| crystal | space group | case | functional | remark | result | lab value |
|---|---|---|---|---|---|---|
| ordered Mg0.25Cd0.25Zn0.5Te | P3m1 | (11-20) surface, thickness t = 8.8 Å | HISS | - | ionization potential 6.32 eV | - |
| delafossite PtCoO2 | - | beryllium replacing platinum (BePt), 1 in every 7 substituted | DFT-HSE06 | - | substitution energy -0.79 eV | - |
| Sc4IrNi2 | R-3m | (0001) surface, 14.4 Å film | DFT (LDA) | - | work function 2.80 eV | - |
| Hf3ZrCN3 | Pm-3m | - | DFT-r2SCAN | - | density of states within about 0.4 eV of the Fermi level 0.273 states/eV per atom | - |
| PtNiO2 | R-3m | (11-20) surface, 4.3 Å film | DFT-r2SCAN | not the ground state; doubtful: the cell isn't fully relaxed | density of states within about 0.2 eV of the Fermi level 0.450 states/eV per atom; spin polarisation near the Fermi level 18.47 %; largest spin moment on one atom 1.407 μB | - |
| W2CrS4Se2 | P3m1 | neutral sulfur vacancy defect (VS) (site 3 of 4), 36-atom simulation cell, with respect to the elemental phases | rVV10 | doubtful | defect formation energy 3.21 eV | - |
| SrMgRh2Ge2 | P4mm | As substituting for Ge (site 1 of 2), 1 in 8 | r²SCAN+SOC | - | substitution energy -0.23 eV | - |
| Rb2ReCl6 | Fm-3m | neutral Cl vacancy, 36-atom cell | r²SCAN+D3(BJ)-ATM | not the ground state | net spin moment of the cell 13 μB; largest spin moment on one atom 2.596 μB | - |
| Cs2K2CdAsP | R3m | - | DFT-HSE06 | - | elastic Debye temperature 132.6 K | - |
| Si2CGe | Pmm2 | neutral germanium vacancy defect (VGe) (site 3 of 3), 48-atom simulation cell, with respect to the elemental phases | r²SCAN+SOC | doubtful: it includes the strain energy of another functional's geometry | defect formation energy 0.31 eV | - |
| MgMoPt6 | P4/mmm | cadmium replacing magnesium (CdMg), 1 in every 4 substituted | DFT-r2SCAN | - | density of states within about 0.4 eV of the Fermi level 0.656 states/eV per atom | - |
| Fe2Ir | C2/m | - | DFT-r2SCAN | - | lattice constant a 9.362 Å; lattice constant b 2.888 Å; lattice constant c 6.034 Å; density 13.07 g/cm³; mean distance to the nearest neighbour 2.520 Å; β of the conventional cell 108.8 ° | - |
| BaZrO3 | R-3c | (10-10) surface, 5.1 Å film | DFT-HSE06 | - | surface energy 1.17 J/m² | - |
| perovskite LaNiO3 | R-3c | aluminum replacing nickel (AlNi), 1 in every 8 substituted | PBEsol+DMFT | - | largest lasting moment of a d shell in the paramagnet 1.277 μB; largest instantaneous moment of a d shell 1.582 μB | - |
| ordered Sn0.5Si0.125Ge0.375 | P3m1 | - | GFN1-xTB (tight binding) | - | energy of mixing from SnGe and SnSi in the P63/mmc structure -39.13 meV/atom | - |
| AcMoGeO6 | P312 | neutral hydrogen interstitial (H_i), 27-atom supercell | DFT-HSE06 | - | net spin moment of the cell 4 μB; largest spin moment on one atom 1.605 μB | - |
| La2AuCu4Si3 | C222 | gallium replacing silicon (GaSi) (5-fold site), 1 in every 9 substituted | DFT-HSE06 | - | density of states within about 0.4 eV of the Fermi level 0.334 states/eV per atom | - |
| BaLaNO | Pmc21 | - | DFT-HSE06 | - | calculated widest gap near the Fermi level 2.099 eV; calculated gap between filled and empty levels 2.099 eV | - |
| Ru5Ir | P-62m | (10-10) surface, thickness t = 8.1 Å | DFT-HSE06 | - | calculated band gap 0.00 eV | - |
| barium iridate | P63mc | - | BEEF-vdW | - | calculated band gap 0.00 eV | BaIrO3 (9R, C2/m): optical gap = 0.15 eV (single crystal, approximate, gap opening below the 180 K magnetic transition) |
| Ti4Ni7AgAl4 | P-43m | - | vdW-DF2 | - | density of states within about 0.4 eV of the Fermi level 0.798 states/eV per atom | - |
| Ti5Pt3 | Cmmm | cobalt replacing platinum (CoPt) (next to 4 Pt and 8 Ti), 1 in every 12 substituted | DFT-r2SCAN | - | lattice constant a 7.809 Å; lattice constant b 8.242 Å; lattice constant c 3.890 Å; mean distance from the doped site to its 12 nearest neighbours 2.742 Å; change in volume per atom -0.767 % | - |
| YBO2Se | Cmc21 | Cl substituting for O (next to 2 B), 1 in 12 | DFT-r2SCAN | - | lattice constant a 5.644 Å; lattice constant b 16.67 Å; lattice constant c 4.096 Å; mean distance from the doped site to its 2 nearest neighbours 1.939 Å; change in volume per atom -1.164 % | - |
| CuAsSe2 | - | (100) thin film, ~8 Å thick, indexed on the ordered crystal's axes, outermost As replaced by Bi | MS0 | - | calculated smallest direct gap 0.683 eV | - |